HSE06 hybrid DFT gives a Si dangling bond (backed by two Si and one Ge, a centre of the Pb family) near the interface of Si0.75Ge0.25(001)/SiO2 interface with Si0.75Ge0.25 pseudomorphically strained to Si (0.9 Å into the Si0.75Ge0.25 from interface 1, total charge 0, reaction: Si• + H2O → Si-OH + H) (remark: one path at one site in one model; the released atom ends up bonded, not free; not checked against measurements) a forward barrier height of 1.00 eV. r2SCAN+rVV10 predicts that a Si_3≡C• defect near the interface of SiO2 on the polar faces of 4H-SiC (0.8 Å into the 4H-SiC from interface 2, the C face, (000-1), of 4H-SiC against SiO2, total charge 0, reaction: C• + H2 → C-H + H) (remark: one path at one site in one model; the same calculation in HSE06 missed its lab check) has a forward barrier height of 0.15 eV. r2SCAN meta-GGA gives a triply O-backbonded Si dangling bond near the interface of nitrogen-incorporated SiO2 on Si(001) (5.8 Å into the amorphous SiO2 from interface 1, total charge 0, reaction: Si• + H2 → Si-H + H) (remark: one path at one site in one model; the same calculation in HSE06 missed its lab check) a forward barrier height of 0.38 eV, a reverse activation energy of 0.20 eV and an E_FS − E_IS of 0.18 eV. HSE06 hybrid DFT gives a Si dangling bond (three Si back bonds) near the interface of HfO2/SiO2/Si(001) (0.6 Å into the Si from interface 4, the lower (001) face of Si against SiO2, total charge 0, reaction: Si-F + H2O → Si-OH + HF) (remark: one path at one site in one model; not checked against measurements) a forward barrier height of 1.33 eV, a reverse activation energy of 1.00 eV and an E_FS − E_IS of 0.33 eV. r2SCAN meta-GGA predicts that V_O defect in the interface region of a-SiO2 on a-InGaZnO4, interface model 2 (1.8 Å into the amorphous SiO2 from interface 2, total charge +2, reaction: H in the O vacancy + H on a nearby anion → the vacancy + H2) (remark: one path at one site in one model; not checked against measurements) has a forward barrier height of 1.55 eV, a reverse activation energy of 1.12 eV and an E_FS − E_IS of 0.44 eV. HISS gives a regular O atom near the interface of amorphous Al2O3 on β-Ga2O3(-201) (1.4 Å into the amorphous Al2O3 from interface 1, total charge +1, reaction: O-H → H on another O, sought towards the channel's middle) (remark: one path at one site in one model; not checked against measurements) a forward barrier height of 0.41 eV, a reverse activation energy of 0.67 eV and an E_FS − E_IS of -0.26 eV. LC-ωPBE gives three-coordinated Si defect (2 × Si, 1 × O neighbors) near the interface of Si(001) with Al2O3 (0.6 Å into the Si from interface 1, the upper (001) face of Si against Al2O3, total charge 0, reaction: Si• + H2 → Si-H + H) (remark: one path at one site in one model; the released atom ends up bonded, not free; may include a change elsewhere in the stack; the same calculation in HSE06 missed its lab check) a forward barrier height of 0.86 eV.